Sn-on-Ga substitutional defect near the amorphous Al$_2$O$_3$/amorphous InGaZnO$_4$ heterointerface, distance to interface 2 = 0.4 Å, in a-InGaZnO$_4$, O coordination number 5 / HISS (remark: one site in one model; shallow levels aren't counted) / thermodynamically stable charge state for all Fermi levels in the gap of amorphous InGaZnO$_4$: 1 e
Hf-on-Ga substitutional defect near the amorphous HfO$_2$/amorphous InGaZnO$_4$ heterointerface, distance to interface 1 = 2.2 Å, in a-InGaZnO$_4$, O coordination number 5 / HISS (remark: one site in one model; shallow levels aren't counted) / thermodynamically stable charge state for all Fermi levels in the gap of amorphous InGaZnO$_4$: 1 e
V_O near the a-SiO$_2$/a-InGaZnO$_4$ interface, model 2, 6.6 Å into the a-InGaZnO$_4$ from interface 1 / HSE06 (remark: one site in one model; shallow levels aren't counted; the defect moves or rebonds away from this site; a lower structure may be missing) / thermodynamically stable charge state for all Fermi levels in the gap of amorphous InGaZnO$_4$: 2 e